First-principles data

When Cu2 Nd4 O7 (No. 12) is calculated with r²SCAN+U+rVV10 (remark: 4f levels left out), the theoretical minimum direct band gap is 2.81 eV.
We ran r²SCAN on C1 Mg2 Mn6 N1 (No. 123) and found that its total magnetic moment per atom is 1.46 μB/atom.